First-principles data

Q: What does r²SCAN-D4/SMD//B3LYP-D4 give for scission of the Si–N bond in a corner Si(OH)-NH moiety of the Si4(NH)6 cage, a molecular model of silicon nitride with H substituents at the remaining corners, by aqueous F⁻ (extra explicit waters: 3, etchant: 1 M, mechanism: associative) (remark: this method missed its lab check)?
A: The relative free energy of the product complex (PC) at 25 °C, with the sum of the isolated reactants set to zero is -74.7 kJ mol⁻¹.

Task: estimate the ωB97M-V/SMD//B3LYP-D4 result for the aqueous cleavage of the Si-O bond of SiF3-OSO2OH (a cluster model of SiO2 in sulfuric acid) by H3PO4 (extra explicit waters: 3, etchant: 1 M, mechanism: associative) (remark: this method missed its lab check).
Answer: relative free energy of the product complex (PC) at 25 °C, with the sum of the isolated reactants set to zero -43.0 kJ mol⁻¹

Task: estimate the r²SCAN-D4/SMD//B3LYP-D4 result for the reaction of the SiO2 model cluster Si(OSiH3)3-OH with HF2⁻ and NH4⁺ in water that breaks the Si–O bond (extra explicit H2O: 3, etchant: 1 mol/L, preassociated, mechanism: associative) (remark: this method missed its lab check).
Answer: relative free energy of the product complex (PC) at 25 °C, with the sum of the isolated reactants set to zero 0.5 kJ mol⁻¹

Q: What does ωB97M-V/SMD//B3LYP-D4 give for Si-Ge cleavage by aqueous HF/CH3COOH in a Si(GeH3)(OH)2-GeH3 cluster representing SiGe (extra explicit H2O: 3, etchant: 1 mol/L, preassociated, mechanism: associative) (remark: this method missed its lab check)?
A: The relative free energy of the product complex (PC) at 25 °C, with the sum of the isolated reactants set to zero is -97.7 kJ mol⁻¹.

Q: What does DLPNO-CCSD(T)/CBS//B3LYP-D4 plus ωB97M-V/SMD solvation give for Si–O bond cleavage in Si(OSiH3)2(OH)-OSiH3 (a cluster model of SiO2) by HF2⁻ in aqueous solution (extra explicit waters: 3, etchant: 1 M, mechanism: associative) (remark: this method missed its lab check)?
A: The relative free energy of the product complex (PC) at 25 °C, with the sum of the isolated reactants set to zero is 26.7 kJ mol⁻¹.

Q: What does r²SCAN-D4/SMD//B3LYP-D4 give for Si-O cleavage by aqueous HF/CH3COOH in a Si(OH)2F-OSi(OH)3 cluster representing SiO2 (extra explicit H2O: 3, etchant: 1 mol/L, preassociated, mechanism: associative) (remark: this method missed its lab check)?
A: The relative free energy of the product complex (PC) at 25 °C, with the sum of the isolated reactants set to zero is -5.2 kJ mol⁻¹.

Task: estimate the r²SCAN-D4/SMD//B3LYP-D4 result for the aqueous cleavage of the B-N bond of B(OH)2-NHB(NH2)2 (a cluster model of boron nitride) by HF with H3O⁺ (3 further explicit waters, etchant at 1 mol/L, its parts already together, associative path) (remark: this method missed its lab check).
Answer: relative free energy of the product complex (PC) at 25 °C, with the sum of the isolated reactants set to zero -46.8 kJ mol⁻¹

Q: What does LC-ωPBE-D3(BJ)/SMD//B3LYP-D4 give for the aqueous cleavage of the Si-Si bond of Si(OSiH3)3-SiH3 (a cluster model of silicon under its native oxide) by HF2⁻ (3 further explicit waters, etchant at 1 mol/L, associative path) (remark: this method missed its lab check)?
A: The relative free energy of the product complex (PC) at 25 °C, with the sum of the isolated reactants set to zero is -89.5 kJ mol⁻¹.

Task: estimate the PBE0-D3(BJ)/SMD//B3LYP-D4 result for the wet-etch step in which aqueous F⁻ breaks the Ge-Si bond of the SiGe cluster model GeH(OH)2-SiH3 (extra explicit waters: 3, etchant: 1 M, mechanism: associative) (remark: this method missed its lab check).
Answer: relative free energy of the product complex (PC) at 25 °C, with the sum of the isolated reactants set to zero 16.9 kJ mol⁻¹

Q: What does r²SCAN-D4/SMD//B3LYP-D4 give for the aqueous cleavage of the Si-O bond of SiF3-OPO(OH)2 (a cluster model of phosphosilicate glass) by HF with H3O⁺ (extra explicit H2O: 3, etchant: 1 mol/L, preassociated, mechanism: associative) (remark: this method missed its lab check)?
A: The relative free energy of the product complex (PC) at 25 °C, with the sum of the isolated reactants set to zero is -20.5 kJ mol⁻¹.

Task: estimate the ωB97M-V/SMD//B3LYP-D4 result for the H3O⁺-promoted hydrolysis of the Si–N bond of the Si3N4 model cluster Si(NHSiH3)2(NH2)-NH2 in water (extra explicit waters: 3, etchant: 1 M, mechanism: associative) (remark: this method missed its lab check).
Answer: relative free energy of the product complex (PC) at 25 °C, with the sum of the isolated reactants set to zero -91.1 kJ mol⁻¹

Task: estimate the ωB97M-V/SMD//B3LYP-D4 result for Si–C bond cleavage in Si(NH2)3-CH2SiH3 (a cluster model of SiCN) by HF in aqueous solution (extra explicit waters: 3, etchant: 1 M, mechanism: associative) (remark: this method missed its lab check).
Answer: relative free energy of the product complex (PC) at 25 °C, with the sum of the isolated reactants set to zero -130.1 kJ mol⁻¹

Q: What does LC-ωPBE-D3(BJ)/SMD//B3LYP-D4 give for the aqueous cleavage of the Si-O bond of Si(OH)3-OH by two HF (extra explicit H2O: 3, etchant: 1 mol/L, preassociated, mechanism: associative) (remark: this method missed its lab check)?
A: The relative free energy of the product complex (PC) at 25 °C, with the sum of the isolated reactants set to zero is 3.2 kJ mol⁻¹.

Q: What does ωB97M-V/SMD//B3LYP-D4 give for H2F3⁻-mediated Si–N bond breaking in the Si(NH2)2F-NHSiH3 cluster model of silicon nitride in water (extra explicit waters: 3, etchant: 1 M, mechanism: associative) (remark: this method missed its lab check)?
A: The relative free energy of the product complex (PC) at 25 °C, with the sum of the isolated reactants set to zero is -78.2 kJ mol⁻¹.

Task: estimate the ωB97M-V/SMD//B3LYP-D4 result for Ge–O bond cleavage in Ge(OH)3-OSi(OH)3 (a cluster model of SiGe oxide) by H3PO4 in aqueous solution (extra explicit waters: 3, etchant: 1 M, mechanism: associative) (remark: this method missed its lab check).
Answer: relative free energy of the product complex (PC) at 25 °C, with the sum of the isolated reactants set to zero 12.4 kJ mol⁻¹

Task: estimate the LC-ωPBE-D3(BJ)/SMD//B3LYP-D4 result for the aqueous cleavage of the Si-H bond of Si(SiH3)(PH2)(OH)-H (a cluster model of silicon with phosphorus) by OH⁻ (extra explicit waters: 3, etchant: 1 M, mechanism: associative) (remark: this method missed its lab check).
Answer: relative free energy of the product complex (PC) at 25 °C, with the sum of the isolated reactants set to zero -82.2 kJ mol⁻¹

Task: estimate the LC-ωPBE-D3(BJ)/SMD//B3LYP-D4 result for the H3PO4-assisted Si-N hydrolysis step in aqueous etching of SiCN (modeled by the Si(NH2)3-NHCH3 cluster) (extra explicit waters: 3, etchant: 1 M, mechanism: associative) (remark: this method missed its lab check).
Answer: relative free energy of the product complex (PC) at 25 °C, with the sum of the isolated reactants set to zero -149.4 kJ mol⁻¹

Q: What does PBE0-D3(BJ)/SMD//B3LYP-D4 give for Si(OH)F-Si bond cleavage on model Si(100) (edge of a Si10 cage, H caps, etchant: OH⁻, solvent: water) (extra explicit waters: 3, etchant: 1 M, mechanism: associative) (remark: this method missed its lab check)?
A: The relative free energy of the product complex (PC) at 25 °C, with the sum of the isolated reactants set to zero is -92.4 kJ mol⁻¹.

Task: estimate the ωB97M-V/SMD//B3LYP-D4 result for Si–N scission by HF(aq) at Si(NH2)2-NH in cyclo-Si(NH2)2NH(SiH2NH)3 (Si3N4 cluster model) (extra explicit waters: 3, etchant: 1 M, mechanism: associative) (remark: this method missed its lab check).
Answer: relative free energy of the product complex (PC) at 25 °C, with the sum of the isolated reactants set to zero -71.6 kJ mol⁻¹

Q: What does ωB97M-V/C-PCM//B3LYP-D4 give for HF2⁻-mediated Si–N bond breaking in the Si(NHSiH3)2(OH)-NHSiH3 cluster model of silicon nitride in water (extra explicit waters: 3, etchant: 1 M, mechanism: associative) (remark: this method missed its lab check)?
A: The relative free energy of the product complex (PC) at 25 °C, with the sum of the isolated reactants set to zero is -28.3 kJ mol⁻¹.

Q: What does PBE0-D3(BJ)/SMD//B3LYP-D4 give for the aqueous cleavage of the Si-Si bond of Si(SiH3)(CH3)(OH)-SiH3 (a cluster model of silicon with carbon) by HF2⁻ (extra explicit waters: 3, etchant: 1 M, mechanism: associative) (remark: this method missed its lab check)?
A: The relative free energy of the product complex (PC) at 25 °C, with the sum of the isolated reactants set to zero is -76.2 kJ mol⁻¹.

Q: What does ωB97M-V/C-PCM//B3LYP-D4 give for the aqueous cleavage of the B-N bond of B(NH2)(OH)-NHB(NH2)2 (a cluster model of boron nitride) by F⁻ (extra explicit waters: 3, etchant: 1 M, mechanism: associative) (remark: this method missed its lab check)?
A: The relative free energy of the product complex (PC) at 25 °C, with the sum of the isolated reactants set to zero is 34.6 kJ mol⁻¹.

Task: estimate the DLPNO-CCSD(T)/CBS//B3LYP-D4 plus ωB97M-V/SMD solvation result for the reaction of NH2OH, via its O atom, with the SiO2 cluster model Si(OH)2F-OSiH3 that breaks the Si–O bond in aqueous solution (extra explicit waters: 3, etchant: 1 M, mechanism: associative) (remark: this method missed its lab check).
Answer: relative free energy of the product complex (PC) at 25 °C, with the sum of the isolated reactants set to zero 26.4 kJ mol⁻¹

Q: What does ωB97M-V/SMD//B3LYP-D4 give for Hf-O bond scission in HfF3-OSi(OH)3 (Hf silicate cluster model) by H2O2 in water without O-O bond cleavage (plus 3 explicit H2O, etchant conc. 1 M, route beginning with attachment of the incoming group to the metal) (remark: this method missed its lab check; includes the metal's uptake of water; the metal may hold too few waters; forms with a further bridge, which can be much lower, were left out)?
A: The relative free energy of the product complex (PC) at 25 °C, with the sum of the isolated reactants set to zero is -67.9 kJ mol⁻¹.